First-principles data

At the RPBE//r²SCAN+rVV10 level, the reaction La(OH)* + 2 Cl* → La vacancy + LaCl2(OH)(g) at a top La atom (originally bonded to 8 Cl) on LaCl3(10-10) (1.96 nm² cell) (remark: not checked against measurements) shows an energy cost of releasing the etch product from the surface into the gas phase of 2.48 eV.
According to rev-vdW-DF2//r²SCAN+rVV10, the reaction Fe(acac)* + 2 F* → Fe vacancy + FeF2(acac)(g) at a top Fe atom (originally bonded to 5 F) on fivefold-coordinated site on FeF3(01-12) (cell area 1.33 nm²) (remark: not checked against measurements) has an energy cost of releasing the etch product from the surface into the gas phase of 3.87 eV.
At the ωB97M-V//r²SCAN+rVV10 level, the reaction Mn(SMe2)* + 2 Cl* → Mn vacancy + MnCl2(SMe2)(g) at a top Mn atom (originally bonded to 5 Cl) on MnCl2(10-14) (1.58 nm² cell) (remark: not checked against measurements) shows an energy cost of releasing the etch product from the surface into the gas phase of 3.14 eV.
At the r²SCAN+rVV10 level, the reaction Sn(dmae)2* + 2 F* → Sn vacancy + SnF2(dmae)2(g) (dmae = 2-dimethylaminoethoxide) at a top Sn atom (originally bonded to 5 O and 1 F) on fluorinated rutile SnO2(110), with 9.3 F per nm² (1.29 nm² cell) (remark: not checked against measurements; a ligand is more a radical than an anion; a state may be metastable; its electronic state is in doubt; sensitive to the slab's thickness) shows an energy cost of releasing the etch product from the surface into the gas phase of 3.53 eV.
According to HSE06-D3(BJ)//r²SCAN+rVV10, the reaction Al(dmae)* + 2 F* → Al vacancy + AlF2(dmae)(g) (dmae = 2-dimethylaminoethoxide) at a top Al atom (originally bonded to 6 F) on (01-12) surface of α-AlF3 at its hexacoordinate site (cell area 1.92 nm²) (remark: not checked against measurements) has an energy cost of releasing the etch product from the surface into the gas phase of 5.24 eV.
According to r²SCAN+rVV10, the reaction Zr(HCOO)3* + F* → Zr vacancy + ZrF(HCOO)3(g) at a top Zr atom (originally bonded to 6 F; already out on the surface, 6.4 Å from its lattice site) on fluorinated (-111)-oriented slab of monoclinic ZrO2 with 18.0 × 10¹⁴ fluorine atoms per cm² (restructured surface, 1.33 nm² supercell) (remark: not checked against measurements; includes a rearrangement of the surface; the surface has many rebuilt forms, and lower ones may exist; the surface is metastable, as it has a lower form) has an energy cost of releasing the etch product from the surface into the gas phase of 3.80 eV.
According to HSE06-D3(BJ)//r²SCAN+rVV10, the reaction In(NH2)2* + F* → In vacancy + InF(NH2)2(g) at a top In atom (originally bonded to 3 O and 3 F) on fluorinated bixbyite In2O3(111), with 3.4 F per nm² (1.78 nm² cell) (remark: not checked against measurements) has an energy cost of releasing the etch product from the surface into the gas phase of 5.78 eV.
At the HSE06-D3(BJ)//r²SCAN+rVV10 level, the reaction Zr(PEt3)* + 4 F* → ZrF4(PEt3)(g) at the added Zr atom (originally bonded to 6 F) on β-ZrF4(100) with one ZrF4 adunit (cell area 1.54 nm²) (remark: not checked against measurements; a state may be metastable) shows an energy cost of releasing the etch product from the surface into the gas phase of 2.30 eV.
According to HSE06-D3(BJ)//r²SCAN+rVV10, the reaction Cu(tfac)* + Cl* → Cu vacancy + CuCl(tfac)(g) (tfac = trifluoroacetylacetonate) at a top Cu atom (originally bonded to 4 Cl) on CuCl2(001) (cell area 1.67 nm²) (remark: not checked against measurements; a lower magnetic state may exist; its electronic state is in doubt) has an energy cost of releasing the etch product from the surface into the gas phase of 1.95 eV.
At the r²SCAN+rVV10 level, the reaction Sc(NMe2)* + 2 F* → Sc vacancy + ScF2(NMe2)(g) at a top Sc atom (originally bonded to 6 F) on sixfold-coordinated site on ScF3(100) (cell area 1.62 nm²) (remark: not checked against measurements; includes a rearrangement of the surface; the vacancy's form may be peculiar to r2SCAN+rVV10) shows an energy cost of releasing the etch product from the surface into the gas phase of 4.68 eV.
At the HSE06-D3(BJ)//r²SCAN+rVV10 level, the reaction Hf(py)2* + 4 F* → Hf vacancy + HfF4(py)2(g) (py = pyridine) at a top Hf atom (originally bonded to 6 F) on HfOF2 (amorphous) (cell area 1.39 nm²) (remark: not checked against measurements; a state may be metastable; one site of one small amorphous model) shows an energy cost of releasing the etch product from the surface into the gas phase of 3.45 eV.
At the RPBE//r²SCAN+rVV10 level, the reaction Ca(CO)* + 2 F* → Ca vacancy + CaF2(CO)(g) at a top Ca atom (originally bonded to 7 F) on CaF2(111) (1.52 nm² cell) (remark: not checked against measurements) shows an energy cost of releasing the etch product from the surface into the gas phase of 4.50 eV.
At the ωB97M-V//r²SCAN+rVV10 level, the reaction Sn(OCH3)2* + 2 F* → Sn vacancy + SnF2(OCH3)2(g) at a top Sn atom (originally bonded to 6 F) on SnF4(001) (cell area 1.65 nm²) (remark: not checked against measurements) shows an energy cost of releasing the etch product from the surface into the gas phase of 4.60 eV.
According to r²SCAN+rVV10, the reaction Li(DME)* + F* → Li vacancy + LiF(DME)(g) (DME = 1,2-dimethoxyethane) at a top Li atom (originally bonded to 5 F) on LiF(100) (cell area 1.18 nm²) (remark: not checked against measurements) has an energy cost of releasing the etch product from the surface into the gas phase of 3.61 eV.
At the HSE06-D3(BJ)//r²SCAN+rVV10 level, the reaction Hf(NMe2)4* → Hf vacancy + Hf(NMe2)4(g) at a top Hf atom (originally bonded to 6 F) on HfF4 (amorphous) (cell area 1.39 nm²) (remark: not checked against measurements; a state may be metastable; one site of one small amorphous model) shows an energy cost of releasing the etch product from the surface into the gas phase of 2.56 eV.
According to rev-vdW-DF2//r²SCAN+rVV10, the reaction Hf(HCOO)4* → Hf(HCOO)4(g) at the added Hf atom (originally bonded to 6 F) on HfF4(100) plus one HfF4 unit (cell area 1.52 nm²) (remark: not checked against measurements) has an energy cost of releasing the etch product from the surface into the gas phase of 2.87 eV.